Relaxed structures from a DFT study of these cases:
- C on O's site with added H near the interface of amorphous HfO2 on amorphous In3GaZn2O8
- C on O's site near the interface of amorphous HfO2 on amorphous In3GaZn2O8

They can include metastable forms and reference structures, such as a clean host or a free molecule. Learned potentials proposed many of the starting structures, and made any amorphous part.

A periodic cell (CGa10HHf40In30O159Zn20, charge +5), relaxed in r2SCAN:
261
Lattice="11 0 0 0 11 0 0 0 26.6804" pbc="T T T"
In 1.751 9.231 0.274
O 4.391 5.717 0.368
O 5.102 10.979 0.525
Ga 0.863 4.064 0.732
O 3.498 8.245 0.767
In 9.66 1.811 0.931
O 10.524 5.364 0.902
Zn 5.072 1.852 1.066
O 0.442 7.755 1.156
O 7.012 5.285 1.439
Zn 6.941 7.38 1.445
O 7.435 9.63 1.5
O 8.89 7.328 1.675
In 9.653 9.379 1.785
O 0.608 2.602 1.911
O 0.738 10.186 1.921
In 1.901 0.933 1.992
O 1.975 5.043 1.963
In 4.888 9.498 1.983
In 3.675 6.504 2.131
Zn 7.228 0.411 2.237
In 8.9 5.212 2.307
O 9.259 0.388 2.442
O 3.592 2.133 2.422
Ga 0.761 6.421 2.423
O 6.413 2.27 2.483
Zn 5.893 4.124 2.453
O 9.169 3.165 2.765
O 5.41 7.6 2.786
O 3.16 10.399 2.979
Zn 3.025 3.779 3.232
O 2.129 7.272 3.401
O 4.592 5.023 3.534
O 5.805 10.702 3.569
O 10.544 5.82 3.662
In 1.588 9.216 3.715
Zn 4.275 0.871 3.836
Zn 7.735 2.428 3.891
O 10.33 9.096 3.92
In 0.009 3.391 3.951
O 0.755 1.269 4.238
O 7.934 5.611 4.229
In 9.989 0.159 4.437
In 9.264 7.36 4.546
In 5.815 6.598 4.647
O 1.873 3.908 4.762
O 8.038 0.687 4.863
O 7.334 8.083 4.922
In 6.68 9.936 5.309
O 3.581 1.333 5.542
O 7.049 3.099 5.614
O 9.803 3.597 5.668
Ga 8.11 4.628 5.814
O 3.906 7.007 5.799
O 1.919 9.429 5.827
In 2.664 5.326 6.016
In 1.6 1.058 6.174
O 6.366 5.508 6.336
O 10.065 7.759 6.444
O 10.628 0.123 6.498
Ga 3.401 8.568 6.616
O 4.861 9.729 6.562
In 7.724 1.446 6.803
Zn 5.467 3.619 6.765
Zn 0.202 9.243 6.794
Ga 4.371 0.48 6.969
O 7.577 10.379 7.167
O 1.067 5.566 7.329
O 3.748 4.235 7.41
O 5.703 1.599 7.474
O 8.851 5.183 7.534
In 10.726 3.972 7.555
O 0.841 2.215 7.898
Ga 9.313 6.959 7.852
O 2.842 0.384 7.984
Zn 6.411 6.146 8.093
O 8.959 2.236 8.237
O 2.939 8.21 8.454
In 10.351 0.689 8.608
O 6.234 4 8.639
O 7.727 7.519 8.564
O 0.386 9.786 8.719
Zn 1.558 6.718 8.75
In 7.153 9.487 8.959
Zn 2.256 2.086 9.197
O 10.587 7.112 9.288
Zn 5.803 1.92 9.419
In 8.149 3.92 9.375
In 4.23 4.575 9.428
In 2.361 10.004 9.543
O 10.23 4.347 9.741
O 5.456 6.261 9.779
O 9.013 10.181 9.757
O 4.025 2.553 9.903
O 6.309 0.123 10.053
Ga 10.349 8.874 10.094
O 2.711 6.066 10.224
In 4.146 7.666 10.509
O 2.039 0.721 10.672
O 7.315 2.519 10.699
O 10.253 1.246 10.769
Ga 9.874 6.064 10.78
O 6.214 8.69 10.78
O 8.161 5.348 10.979
In 8.243 0.693 11.135
O 1.628 3.24 11.099
O 3.779 9.601 11.089
O 0.905 9.075 11.17
O 9.201 7.859 11.302
In 6.985 6.906 11.422
In 10.62 3.213 11.528
Ga 5.489 10.339 11.594
Zn 0.6 0.157 11.798
In 3.331 2.019 11.881
In 2.041 5.082 11.975
O 3.937 4.145 12.146
O 10.935 5.481 12.171
Zn 6.406 2.981 12.286
O 5.337 1.269 12.419
O 4.993 6.893 12.497
O 7.447 10.491 12.661
In 0.971 8.48 13.14
In 8.874 8.894 13.104
O 8.279 2.096 13.235
C 9.137 3.054 13.205
O 10.477 10.294 13.171
Ga 4.799 5.25 13.3
O 2.301 0.977 13.463
O 2.033 6.561 13.527
O 5.071 10.032 13.589
O 6.283 4.236 13.663
O 7.412 7.522 13.675
Zn 5.597 8.18 13.896
O 1.005 3.775 13.966
O 10.344 7.546 14.001
O 9.194 3.957 14.086
Hf 6.364 0.52 14.28
Hf 0.042 5.615 14.356
Zn 3.301 10.468 14.352
O 2.188 8.848 14.78
Zn 9.911 0.082 14.893
Hf 1.294 2.021 14.859
O 5.062 1.948 15.079
O 4.226 5.336 15.068
O 8.118 0.075 15.313
Zn 8.052 6.719 15.341
Hf 3.024 6.999 15.427
O 0.64 0.101 15.619
O 4.807 8.046 15.631
O 10.31 2.232 15.678
Hf 5.734 3.854 15.699
O 9.66 5.686 15.813
O 1.341 5.962 15.971
O 7.401 2.604 16.202
O 5.881 10.835 16.196
O 2.505 2.513 16.257
O 7.021 5.276 16.331
O 3.148 10.793 16.303
H 10.397 1.76 16.527
Hf 9.038 3.851 16.501
Hf 1.474 9.725 16.823
Hf 4.394 1.233 16.947
O 7.622 7.907 16.901
Hf 5.782 8.93 17.18
Hf 7.767 0.793 17.272
O 2.535 7.848 17.331
O 4.774 3.378 17.364
O 10.813 8.237 17.356
O 0.08 4.068 17.547
O 9.512 10.652 17.631
Hf 0.79 6.514 17.891
Hf 1.958 3.332 18.008
O 9.219 2.061 18.132
O 8.578 4.616 18.232
Hf 7.026 6.02 18.32
Hf 9.031 8.75 18.297
O 5.996 1.242 18.366
O 5.324 7.374 18.389
O 4.506 9.891 18.509
O 7.235 9.967 18.462
O 1.325 10.629 18.564
O 3.353 1.895 18.703
O 2.219 5.155 18.785
O 0.841 2.08 19.092
Hf 10.458 0.503 19.293
Hf 10.038 3.641 19.448
O 5.974 4.847 19.374
O 8.322 7.152 19.43
Hf 5.272 3.012 19.506
O 10.679 5.844 19.513
Hf 3.675 8.13 19.482
O 1.518 7.651 19.705
O 10.03 9.419 19.947
Hf 5.917 10.683 20.05
Hf 2.517 0.654 20.148
O 6.857 2.462 20.525
O 4.536 1.006 20.738
O 9.806 1.908 20.674
O 8.733 4.482 20.735
O 3.631 6.547 20.715
Hf 1.534 5.72 20.756
O 2.717 9.673 20.76
O 5.083 9.005 20.907
O 0.616 0.145 21.032
O 0.508 3.934 21.006
O 4.288 3.672 21.168
Hf 9.281 6.335 21.16
Hf 0.7 9.037 21.23
O 7.386 10.625 21.334
O 2.288 1.893 21.742
O 0.117 6.944 21.871
Hf 7.519 3.479 22.044
Hf 0.287 2.091 22.131
O 8.029 7.602 22.084
Hf 4.43 5.469 22.288
O 6.436 5.189 22.407
O 2.268 5.595 22.608
Hf 3.908 9.105 22.645
Hf 4.168 2.125 22.687
Hf 8.215 9.512 22.678
O 1.964 8.53 22.835
O 10.233 9.367 22.788
O 4.223 0.001 23.125
O 8.884 5.353 23.084
O 6.217 2.329 23.255
O 8.963 2.579 23.264
O 4.811 7.35 23.3
O 0.607 0.645 23.729
O 4.063 4.019 23.661
O 0.483 3.23 23.811
Hf 7.285 6.576 23.837
Hf 1.384 6.85 23.904
O 7.29 8.63 24.275
O 8.641 10.898 24.255
Hf 9.767 4.175 24.545
O 3.233 1.793 24.563
Hf 7.549 1.673 24.693
Hf 10.521 10.219 24.712
O 6.158 0.162 24.929
O 10.949 5.883 24.923
O 3.746 9.168 24.88
O 5.777 5.773 25.011
O 2.826 6.281 25.111
Hf 4.152 0.089 25.281
Hf 1.212 1.86 25.279
O 0.602 8.471 25.263
O 8.071 3.494 25.466
O 8.424 6.262 25.521
Hf 3.892 4.295 25.635
Hf 4.52 7.359 25.633
Hf 7.298 9.868 26.098
O 10.876 0.527 26.21
O 10.631 3.093 26.189
O 9.307 9.122 26.24
O 5.332 3.12 26.348
O 2.204 3.468 26.296
Zn 6.793 4.658 26.313
Hf 10.059 7.084 26.377
O 2.414 0.29 26.527
O 6.071 8.265 26.58
O 7.948 0.942 26.65

A periodic cell (CGa10HHf40In30O159Zn20, charge +5), relaxed in r2SCAN:
261
Lattice="11 0 0 0 11 0 0 0 26.6804" pbc="T T T"
In 1.75 9.226 0.281
O 4.393 5.717 0.374
O 5.096 10.985 0.536
Ga 0.86 4.059 0.74
O 3.498 8.242 0.773
In 9.66 1.807 0.934
O 10.523 5.36 0.909
Zn 5.054 1.856 1.072
O 0.445 7.747 1.161
O 7.014 5.287 1.437
Zn 6.939 7.378 1.447
O 7.434 9.625 1.5
O 8.889 7.325 1.674
In 9.648 9.375 1.789
O 0.602 2.599 1.919
O 0.731 10.178 1.929
In 1.892 0.928 1.993
O 1.973 5.041 1.971
In 4.884 9.496 1.984
In 3.671 6.504 2.133
Zn 7.221 0.418 2.21
In 8.898 5.213 2.312
O 9.253 0.385 2.444
O 3.579 2.133 2.429
Zn 5.885 4.129 2.441
Ga 0.759 6.417 2.432
O 6.404 2.274 2.481
O 9.164 3.166 2.772
O 5.407 7.6 2.791
O 3.152 10.394 2.984
Zn 3.019 3.781 3.242
O 2.127 7.269 3.411
O 4.589 5.022 3.536
O 5.801 10.707 3.564
O 10.54 5.82 3.671
In 1.583 9.212 3.723
Zn 4.268 0.869 3.831
Zn 7.722 2.43 3.887
O 10.323 9.092 3.93
In -0.001 3.39 3.958
O 0.741 1.267 4.241
O 7.931 5.617 4.234
In 9.977 0.155 4.438
In 5.807 6.6 4.649
In 9.258 7.359 4.56
O 1.862 3.91 4.77
O 8.03 0.695 4.862
O 7.327 8.085 4.936
In 6.674 9.942 5.301
O 3.562 1.318 5.537
O 7.047 3.11 5.612
O 9.797 3.606 5.681
Ga 8.109 4.636 5.82
O 3.894 6.998 5.817
O 1.907 9.424 5.841
In 2.645 5.325 6.03
In 1.583 1.044 6.171
O 6.361 5.518 6.337
O 10.611 0.124 6.506
O 10.052 7.754 6.462
Ga 3.387 8.559 6.633
O 4.856 9.712 6.568
In 7.732 1.459 6.799
Zn 5.462 3.627 6.752
Zn 0.182 9.244 6.804
Ga 4.364 0.465 6.953
O 7.574 10.39 7.156
O 5.694 1.595 7.441
O 3.733 4.212 7.408
O 1.065 5.563 7.366
O 8.838 5.192 7.549
In 10.716 3.971 7.569
O 0.839 2.213 7.892
Ga 9.31 6.963 7.881
O 2.843 0.364 7.983
Zn 6.412 6.167 8.086
O 8.949 2.245 8.251
O 2.925 8.196 8.477
In 10.346 0.696 8.629
O 6.228 4.006 8.625
O 7.731 7.532 8.615
O 0.357 9.78 8.727
Zn 1.551 6.694 8.806
In 7.141 9.524 8.948
Zn 2.304 2.068 9.126
O 10.578 7.123 9.321
Zn 5.793 1.921 9.371
In 8.138 3.932 9.394
In 4.231 4.582 9.415
In 2.327 9.992 9.554
O 10.228 4.349 9.748
O 5.453 6.274 9.764
O 8.988 10.201 9.778
O 4.024 2.553 9.909
O 6.291 0.15 10.056
Ga 10.318 8.892 10.122
O 2.73 6.042 10.274
In 4.141 7.676 10.506
O 1.967 0.732 10.624
O 7.249 2.551 10.699
O 6.168 8.722 10.732
O 10.236 1.258 10.769
Ga 9.888 6.07 10.808
O 8.164 5.369 10.992
O 1.681 3.268 11.116
O 3.747 9.609 11.105
In 8.215 0.734 11.16
O 0.877 9.1 11.191
In 7.041 6.992 11.343
O 9.186 7.883 11.349
In 10.666 3.215 11.515
Ga 5.465 10.352 11.597
Zn 0.567 0.175 11.84
In 3.243 1.952 11.859
Zn 6.063 2.986 12.108
In 2.108 5.053 12.06
O 4.138 4.099 12.157
O 10.984 5.509 12.163
O 5.23 1.242 12.42
O 5.068 6.936 12.483
O 7.384 10.489 12.651
O 8.26 2.067 13.139
C 9.074 3.051 13.075
In 0.981 8.517 13.16
In 8.88 8.941 13.181
O 10.452 10.331 13.228
Ga 4.833 5.339 13.302
O 2.183 0.958 13.438
O 2.125 6.612 13.509
O 6.376 4.244 13.618
O 5.036 10.04 13.612
H 7.346 4.45 13.667
O 7.447 7.533 13.717
O 8.963 4.076 13.815
O 1.13 3.873 13.903
Zn 5.645 8.221 13.916
O 10.378 7.555 14.025
Hf 6.349 0.523 14.291
Hf 0.061 5.647 14.342
Zn 3.253 10.502 14.356
O 2.187 8.845 14.812
Zn 9.921 0.328 14.93
Hf 1.227 2.084 14.875
O 4.237 5.295 15.028
O 5.068 1.969 15.095
O 8.108 0.09 15.299
O 10.302 2.297 15.361
Zn 8.064 6.696 15.394
Hf 3.042 7.02 15.438
O 0.67 0.109 15.643
O 4.836 8.015 15.639
O 9.627 5.541 15.716
Hf 5.689 3.855 15.818
O 1.336 5.997 15.968
O 7.409 2.632 16.203
O 5.882 10.825 16.2
O 2.506 2.486 16.272
O 6.856 5.38 16.328
O 3.169 10.751 16.317
Hf 9.191 3.668 16.461
Hf 1.445 9.742 16.821
O 7.659 7.915 16.913
Hf 4.377 1.191 16.959
Hf 5.804 8.908 17.199
Hf 7.777 0.776 17.268
O 4.73 3.386 17.42
O 2.566 7.836 17.35
O 10.825 8.225 17.364
O 0.113 3.985 17.52
O 9.511 10.638 17.637
Hf 0.846 6.539 17.913
Hf 1.976 3.297 18.023
O 9.219 2.051 18.128
O 8.62 4.606 18.141
Hf 7.072 5.976 18.328
Hf 9.045 8.745 18.31
O 6.001 1.241 18.363
O 5.353 7.37 18.416
O 4.527 9.887 18.519
O 7.241 9.965 18.471
O 1.326 10.63 18.58
O 3.363 1.847 18.711
O 2.227 5.129 18.796
O 0.867 2.08 19.152
Hf 10.468 0.513 19.274
Hf 10.029 3.643 19.432
O 6.007 4.806 19.373
O 8.345 7.146 19.442
Hf 5.278 2.984 19.538
O 10.699 5.833 19.497
Hf 3.7 8.126 19.492
O 1.536 7.643 19.713
O 10.043 9.419 19.956
Hf 5.927 10.686 20.058
Hf 2.511 0.65 20.171
O 6.862 2.426 20.547
O 9.796 1.914 20.666
O 8.699 4.491 20.689
O 3.644 6.537 20.721
O 4.541 1.005 20.757
Hf 1.54 5.705 20.763
O 2.72 9.67 20.773
O 5.09 9.008 20.921
O 0.608 0.146 21.045
O 0.476 3.947 21.031
O 4.29 3.667 21.181
Hf 9.295 6.323 21.155
Hf 0.702 9.04 21.235
O 7.394 10.61 21.345
O 2.287 1.898 21.762
O 0.127 6.94 21.867
Hf 7.537 3.47 22.044
Hf 0.277 2.091 22.127
O 8.046 7.585 22.091
Hf 4.436 5.467 22.299
O 6.44 5.176 22.414
O 2.273 5.587 22.615
Hf 4.168 2.123 22.702
Hf 3.908 9.105 22.653
Hf 8.223 9.497 22.683
O 1.966 8.528 22.846
O 10.239 9.357 22.798
O 4.22 0 23.138
O 8.89 5.321 23.067
O 6.225 2.329 23.262
O 8.972 2.563 23.266
O 4.809 7.346 23.307
O 0.606 0.64 23.735
O 4.067 4.015 23.673
O 0.484 3.223 23.819
Hf 7.295 6.559 23.835
Hf 1.389 6.845 23.905
O 7.292 8.614 24.279
O 8.641 10.882 24.264
O 3.235 1.792 24.581
Hf 9.771 4.171 24.551
Hf 7.552 1.663 24.692
Hf 10.527 10.213 24.716
O 6.158 0.154 24.937
O 10.956 5.876 24.925
O 3.748 9.164 24.888
O 5.784 5.773 25.016
O 2.828 6.276 25.118
Hf 4.152 0.085 25.292
Hf 1.209 1.857 25.28
O 0.603 8.463 25.271
O 8.072 3.484 25.465
O 8.441 6.24 25.511
Hf 3.885 4.293 25.643
Hf 4.524 7.354 25.633
Hf 7.304 9.857 26.096
O 10.874 0.524 26.216
O 10.63 3.09 26.195
O 9.31 9.112 26.244
O 2.201 3.463 26.306
Zn 6.794 4.647 26.313
O 5.328 3.126 26.363
Hf 10.066 7.079 26.38
O 2.411 0.281 26.536
O 6.069 8.265 26.586
O 7.946 0.936 26.658

A periodic cell (CGa10HHf40In30O159Zn20, charge +5), relaxed in r2SCAN:
261
Lattice="11 0 0 0 11 0 0 0 26.6804" pbc="T T T"
In 1.743 9.23 0.273
O 4.383 5.715 0.372
O 5.098 10.973 0.518
Ga 0.855 4.064 0.728
O 3.49 8.243 0.767
In 9.651 1.811 0.929
O 10.517 5.365 0.9
Zn 5.074 1.847 1.061
O 0.43 7.756 1.152
O 7.005 5.281 1.441
Zn 6.93 7.376 1.445
O 7.429 9.63 1.5
O 8.879 7.323 1.654
In 9.646 9.375 1.784
O 0.6 2.601 1.906
O 0.732 10.185 1.921
In 1.898 0.934 1.985
O 1.966 5.039 1.967
In 4.884 9.496 1.983
In 3.671 6.502 2.135
Zn 7.228 0.408 2.248
In 8.894 5.215 2.309
O 9.256 0.386 2.441
O 3.588 2.137 2.415
Ga 0.755 6.423 2.418
O 6.405 2.265 2.49
Zn 5.888 4.12 2.457
O 9.165 3.166 2.764
O 5.406 7.598 2.79
O 3.158 10.403 2.975
Zn 3.021 3.779 3.238
O 2.123 7.276 3.391
O 4.589 5.02 3.538
O 5.805 10.697 3.57
O 10.539 5.824 3.66
In 1.587 9.217 3.712
Zn 4.281 0.876 3.825
Zn 7.733 2.433 3.896
In 0.01 3.393 3.946
O 10.323 9.09 3.919
O 0.754 1.267 4.229
O 7.93 5.61 4.235
In 9.989 0.154 4.435
In 9.267 7.356 4.567
In 5.814 6.593 4.654
O 1.874 3.903 4.776
O 8.04 0.688 4.864
O 7.335 8.078 4.929
In 6.687 9.934 5.309
O 3.592 1.338 5.534
O 7.051 3.099 5.623
O 9.803 3.599 5.661
Ga 8.109 4.628 5.822
O 3.907 6.997 5.801
O 1.924 9.425 5.822
In 2.683 5.304 6.045
In 1.609 1.054 6.156
O 6.364 5.503 6.348
O 10.639 0.117 6.496
O 10.07 7.759 6.46
Ga 3.405 8.561 6.614
O 4.868 9.721 6.551
In 7.736 1.447 6.808
Zn 5.472 3.614 6.796
Zn 0.215 9.238 6.803
Ga 4.385 0.473 6.953
O 7.591 10.377 7.167
O 1.072 5.574 7.334
O 5.713 1.588 7.475
In 10.738 3.972 7.537
O 3.756 4.228 7.46
O 8.858 5.186 7.536
O 0.863 2.219 7.88
Ga 9.333 6.956 7.876
O 2.85 0.365 7.958
Zn 6.424 6.149 8.1
O 8.976 2.24 8.238
O 2.947 8.209 8.452
In 10.373 0.688 8.603
O 7.748 7.517 8.59
O 6.254 3.978 8.664
O 0.392 9.777 8.729
Zn 1.577 6.707 8.766
In 7.178 9.495 8.963
Zn 2.329 2.069 9.122
O 10.605 7.125 9.316
Zn 5.839 1.917 9.425
In 8.169 3.916 9.392
In 4.256 4.557 9.494
In 2.364 10.006 9.542
O 10.259 4.37 9.711
O 5.481 6.258 9.782
O 9.025 10.181 9.779
O 4.054 2.518 9.899
O 6.344 0.133 10.064
Ga 10.363 8.888 10.131
O 2.732 6.078 10.243
In 4.17 7.668 10.502
O 2.041 0.748 10.628
O 10.287 1.247 10.732
O 7.347 2.514 10.738
Ga 9.906 6.075 10.8
O 6.229 8.694 10.775
O 8.198 5.353 10.984
O 1.699 3.287 11.103
O 3.793 9.607 11.063
In 8.292 0.69 11.174
O 0.908 9.123 11.215
O 9.226 7.867 11.349
In 10.696 3.206 11.422
In 7.026 6.921 11.411
Ga 5.502 10.338 11.576
Zn 0.635 0.203 11.833
In 3.304 2.013 11.877
In 2.104 5.114 12.022
O 4.033 4.147 12.068
O 10.978 5.483 12.182
Zn 6.415 2.946 12.315
O 5.294 1.257 12.445
O 5.044 6.87 12.487
O 7.413 10.516 12.687
C 9.31 3.075 13.138
O 10.383 10.389 13.148
O 8.482 2.106 13.21
In 0.97 8.571 13.195
In 8.867 8.929 13.152
Ga 4.864 5.222 13.279
O 2.174 0.881 13.403
O 2.061 6.656 13.509
O 5.032 9.961 13.546
O 6.344 4.217 13.688
O 7.441 7.524 13.697
Zn 5.613 8.131 13.908
O 1.368 3.924 14.009
O 9.369 3.982 14.025
O 10.366 7.588 14.039
Hf 6.26 0.459 14.301
Hf 0 5.685 14.329
Zn 3.307 10.397 14.3
H 2.11 4.087 14.616
Zn 9.77 0.412 14.781
O 2.211 8.85 14.848
O 4.144 5.256 14.993
O 5.081 1.959 15.093
Hf 1.365 1.516 15.163
O 8.006 0.137 15.36
Zn 8.011 6.678 15.387
Hf 3.027 6.964 15.411
O 10.509 2.179 15.496
O 4.8 7.994 15.628
O 0.398 10.763 15.639
Hf 5.793 3.878 15.725
O 9.623 5.626 15.785
O 1.302 5.976 15.945
O 2.841 0.121 16.131
O 5.675 10.75 16.145
O 7.489 2.693 16.199
O 2.49 2.686 16.269
Hf 9.302 3.664 16.416
O 6.747 5.486 16.352
Hf 4.364 1.266 16.939
O 7.647 7.945 16.896
Hf 1.386 9.595 16.874
Hf 5.779 8.89 17.186
Hf 7.781 0.843 17.3
O 2.522 7.801 17.337
O 4.819 3.342 17.37
O 10.802 8.223 17.387
O 0.112 4.099 17.572
O 9.445 10.662 17.698
Hf 0.766 6.461 17.895
O 9.239 2.081 18.124
Hf 1.971 3.343 18.054
O 8.589 4.597 18.083
O 5.992 1.229 18.338
Hf 7.051 5.967 18.334
Hf 8.995 8.758 18.317
O 5.313 7.38 18.42
O 4.416 9.899 18.446
O 7.178 9.96 18.456
O 1.309 10.614 18.555
O 3.353 1.89 18.702
O 2.216 5.185 18.796
O 0.848 2.068 19.1
Hf 10.453 0.523 19.283
Hf 9.983 3.668 19.433
O 5.966 4.827 19.39
O 8.31 7.162 19.443
Hf 5.276 2.992 19.512
O 10.647 5.845 19.516
Hf 3.65 8.123 19.468
O 1.488 7.652 19.706
O 10.018 9.42 19.964
Hf 5.893 10.666 20.037
Hf 2.501 0.647 20.142
O 6.863 2.44 20.519
O 4.525 1.003 20.728
O 9.784 1.93 20.665
O 8.652 4.519 20.67
O 3.603 6.553 20.727
Hf 1.511 5.737 20.771
O 2.695 9.672 20.762
O 5.055 9.003 20.879
O 0.6 0.155 21.03
O 0.474 3.949 20.997
O 4.281 3.666 21.166
Hf 9.261 6.345 21.164
Hf 0.677 9.044 21.229
O 7.351 10.615 21.329
O 2.277 1.899 21.732
O 0.1 6.948 21.877
Hf 7.511 3.479 22.038
Hf 0.275 2.101 22.116
O 8.011 7.606 22.09
Hf 4.415 5.463 22.282
O 6.419 5.184 22.413
O 2.25 5.589 22.616
Hf 3.891 9.097 22.636
Hf 4.155 2.121 22.682
Hf 8.196 9.518 22.681
O 1.95 8.529 22.838
O 10.213 9.368 22.792
O 8.867 5.334 23.056
O 4.209 10.993 23.116
O 6.207 2.333 23.243
O 8.947 2.581 23.259
O 4.807 7.348 23.292
O 0.589 0.648 23.723
O 4.05 4.015 23.659
O 0.468 3.232 23.804
Hf 7.265 6.575 23.832
Hf 1.375 6.853 23.909
O 7.272 8.632 24.276
O 8.626 10.902 24.253
Hf 9.753 4.179 24.543
O 3.218 1.787 24.556
Hf 7.533 1.677 24.689
Hf 10.508 10.221 24.709
O 6.144 0.167 24.924
O 10.937 5.883 24.919
O 3.735 9.163 24.875
O 5.764 5.774 25.015
O 2.817 6.282 25.115
Hf 4.139 0.085 25.275
Hf 1.198 1.862 25.27
O 0.589 8.473 25.264
O 8.058 3.496 25.462
O 8.42 6.252 25.5
Hf 3.884 4.295 25.634
Hf 4.51 7.36 25.636
Hf 7.284 9.873 26.1
O 10.867 0.53 26.208
O 10.619 3.096 26.183
O 9.293 9.123 26.235
O 5.324 3.115 26.342
O 2.193 3.469 26.289
Zn 6.781 4.656 26.315
Hf 10.044 7.087 26.374
O 2.406 0.287 26.524
O 7.937 0.946 26.648
O 6.062 8.264 26.584
